Q: What does r2SCAN meta-GGA give for Sc2ZrNiIr2Al3 (Amm2)?
A: The unscreened plasma frequency is 4.03 eV, the square root of the mean-square Fermi velocity is 3.78 ×10⁵ m/s, the ρλ is 13.4 ×10⁻¹⁶ Ω m², the minimum plasma frequency is 2.47 eV, the max. plasma freq. is 5.86 eV and the ρλ product along the best axis is 7.18 ×10⁻¹⁶ Ω m².

Q: What does r2SCAN meta-GGA give for rhombohedral Mg-Cu-Au compound Mg$_4$CuAu$_2$ (R$\bar{3}$m)?
A: The unscreened plasma frequency is 6.03 eV, the square root of the mean-square Fermi velocity is 9.55 ×10⁵ m/s, the ρλ is 13.7 ×10⁻¹⁶ Ω m², the minimum plasma frequency is 4.96 eV, the max. plasma freq. is 6.50 eV and the ρλ product along the best axis is 12.0 ×10⁻¹⁶ Ω m².

Task: estimate the r2SCAN meta-GGA result for orthorhombic Li-Ba-Cd compound Li$_2$Ba$_2$Cd (Immm).
Answer: unscreened plasma frequency 2.42 eV, square root of the mean-square Fermi velocity 3.57 ×10⁵ m/s, ρλ 32.0 ×10⁻¹⁶ Ω m², minimum plasma frequency 2.13 eV, max. plasma freq. 2.72 eV and ρλ product along the best axis 27.8 ×10⁻¹⁶ Ω m²

Q: What does r2SCAN meta-GGA give for Mg2NbRh2 (Cmmm)?
A: The unscreened plasma frequency is 4.69 eV, the square root of the mean-square Fermi velocity is 5.01 ×10⁵ m/s, the ρλ is 12.6 ×10⁻¹⁶ Ω m², the minimum plasma frequency is 4.23 eV, the max. plasma freq. is 5.29 eV and the ρλ product along the best axis is 11.2 ×10⁻¹⁶ Ω m².

Task: estimate the r2SCAN+rVV10 result for monoclinic Ba-Pd-Pt-Bi compound BaPdPtBi$_2$ (P2$_1$/m).
Answer: unscreened plasma frequency 3.84 eV, square root of the mean-square Fermi velocity 5.33 ×10⁵ m/s, ρλ 19.1 ×10⁻¹⁶ Ω m², minimum plasma frequency 2.54 eV, max. plasma freq. 4.35 eV and ρλ product along the best axis 14.9 ×10⁻¹⁶ Ω m²

Task: estimate the r2SCAN meta-GGA result for rhombohedral Ba-La-Mg compound BaLa$_2$Mg$_9$ (R$\bar{3}$m).
Answer: unscreened plasma frequency 3.08 eV, square root of the mean-square Fermi velocity 3.66 ×10⁵ m/s, ρλ 20.1 ×10⁻¹⁶ Ω m², minimum plasma frequency 2.97 eV, max. plasma freq. 3.29 eV and ρλ product along the best axis 17.5 ×10⁻¹⁶ Ω m²

Task: estimate the r2SCAN meta-GGA result for ZnPt₃SrB (No. 191).
Answer: unscreened plasma frequency 4.73 eV, square root of the mean-square Fermi velocity 7.16 ×10⁵ m/s, ρλ 17.2 ×10⁻¹⁶ Ω m², minimum plasma frequency 3.95 eV, max. plasma freq. 6.00 eV and ρλ product along the best axis 11.8 ×10⁻¹⁶ Ω m²

Q: What does r2SCAN meta-GGA give for K3Na2IrO6 (C2/m)?
A: The unscreened plasma frequency is 0.92 eV, the square root of the mean-square Fermi velocity is 0.91 ×10⁵ m/s, the ρλ is 55.8 ×10⁻¹⁶ Ω m², the minimum plasma frequency is 0.85 eV, the max. plasma freq. is 1.01 eV and the ρλ product along the best axis is 47.4 ×10⁻¹⁶ Ω m².

Task: estimate the r2SCAN meta-GGA result for tetragonal V$_2$Co$_2$Ir$_2$ZnAl (P$\bar{4}$m2).
Answer: unscreened plasma frequency 2.13 eV, square root of the mean-square Fermi velocity 1.72 ×10⁵ m/s, ρλ 20.0 ×10⁻¹⁶ Ω m², minimum plasma frequency 1.75 eV, max. plasma freq. 2.30 eV and ρλ product along the best axis 17.6 ×10⁻¹⁶ Ω m²

Task: estimate the r2SCAN meta-GGA result for hexagonal lutetium tin oxide (Lu$_5$Sn$_3$O) (P6$_3$/mcm).
Answer: unscreened plasma frequency 1.91 eV, square root of the mean-square Fermi velocity 3.22 ×10⁵ m/s, ρλ 45.3 ×10⁻¹⁶ Ω m², minimum plasma frequency 1.76 eV, max. plasma freq. 2.18 eV and ρλ product along the best axis 31.9 ×10⁻¹⁶ Ω m²

Task: estimate the r2SCAN meta-GGA result for CaIr (P63/mmc).
Answer: unscreened plasma frequency 5.83 eV, square root of the mean-square Fermi velocity 10.9 ×10⁵ m/s, ρλ 16.4 ×10⁻¹⁶ Ω m², minimum plasma frequency 1.90 eV, max. plasma freq. 9.74 eV and ρλ product along the best axis 6.14 ×10⁻¹⁶ Ω m²

Task: estimate the r2SCAN meta-GGA result for orthorhombic bismuth rhodium oxide (Bi$_3$RhO$_7$) (C222$_1$).
Answer: unscreened plasma frequency 1.90 eV, square root of the mean-square Fermi velocity 1.97 ×10⁵ m/s, ρλ 30.0 ×10⁻¹⁶ Ω m², minimum plasma frequency 1.55 eV, max. plasma freq. 2.09 eV and ρλ product along the best axis 26.7 ×10⁻¹⁶ Ω m²

Q: What does r2SCAN+rVV10 give for monoclinic CuSeF (C2/m)?
A: The unscreened plasma frequency is 2.83 eV, the square root of the mean-square Fermi velocity is 3.73 ×10⁵ m/s, the ρλ is 25.2 ×10⁻¹⁶ Ω m², the minimum plasma frequency is 0.45 eV, the max. plasma freq. is 4.85 eV and the ρλ product along the best axis is 8.77 ×10⁻¹⁶ Ω m².

Q: What does r2SCAN meta-GGA give for trigonal yttrium carbide (Y$_4$C) (P$\bar{3}$m1)?
A: The unscreened plasma frequency is 1.95 eV, the square root of the mean-square Fermi velocity is 2.54 ×10⁵ m/s, the ρλ is 33.7 ×10⁻¹⁶ Ω m², the minimum plasma frequency is 0.54 eV, the max. plasma freq. is 2.36 eV and the ρλ product along the best axis is 23.2 ×10⁻¹⁶ Ω m².

Task: estimate the r2SCAN meta-GGA result for tetragonal Ca-Ta-Ir-Al compound CaTaIr$_2$Al (I$\bar{4}$m2).
Answer: unscreened plasma frequency 3.60 eV, square root of the mean-square Fermi velocity 3.64 ×10⁵ m/s, ρλ 14.9 ×10⁻¹⁶ Ω m², minimum plasma frequency 3.46 eV, max. plasma freq. 3.85 eV and ρλ product along the best axis 13.0 ×10⁻¹⁶ Ω m²

Task: estimate the r2SCAN meta-GGA result for monoclinic scandium palladium antimonide (ScPd$_6$Sb$_2$) (C2/m).
Answer: unscreened plasma frequency 4.02 eV, square root of the mean-square Fermi velocity 5.08 ×10⁵ m/s, ρλ 16.1 ×10⁻¹⁶ Ω m², minimum plasma frequency 3.73 eV, max. plasma freq. 4.52 eV and ρλ product along the best axis 12.6 ×10⁻¹⁶ Ω m²